DFT results

## orthorhombic Mg₂LiCuV₂O₈ (space group Amm2)
MS0 results
excess enthalpy over a mechanical mixture of Cmcm MgCuVO₄ and Cmcm MgLiVO₄: 0.880 meV/atom